Computed values

amorphous TiO2 with 4.1×10¹⁴ OH/cm², inhibitor layer of acetylacetone (enol) (bound by Hacac + OH* → C5H7O2* + H2O), 1.46 nm² cell | rev-vdW-DF2//r2SCAN+rVV10 (remark: r2SCAN+rVV10 missed its lab check on layers' densities and losses; one patch of a glass that a learned potential made; sensitive to the site) | coverage-dependent reaction energy per added molecule (0 to 0.7 molecules per nm²) -0.87 eV | coverage-dependent reaction energy per added molecule (0.7 to 1.4 molecules per nm²) -0.53 eV | coverage-dependent reaction energy per added molecule (1.4 to 2 molecules per nm²) 0.02 eV | coverage-dependent reaction energy per added molecule (2 to 2.7 molecules per nm²) 0.15 eV
Si, Tc_i, charge 0, spin 1/2, about D2d symmetry, nucleus: Si with 4 Si at 2.33 to 2.39 Å and 1 Tc at 2.45 Å, 2.45 Å from the atom with the most spin, mean of 4 alike | PBEsol on HSE06 geometries (remark: not a gapped ground state in this method; sensitive to the k-mesh; the isotropic part lacks core polarization) | isotropic HFCC of ²⁹Si -5.11 MHz | b(²⁹Si) (A∥ = a + 2b) -4.33 MHz
InN, B_In | r2SCAN | unpaired electron count at charge +4 0.0 | unpaired electron count at charge +2 0.0 | unpaired electron count at charge +1 1
HfF4 surface with (100) orientation, reaction Hf* + F* + HI(g) → HfI* + HF(g) at a top Hf atom (originally bonded to 6 F), 1.52 nm² cell | ωB97M-V//r2SCAN+rVV10 (remark: not checked against measurements) | energy change on ligand uptake 0.38 eV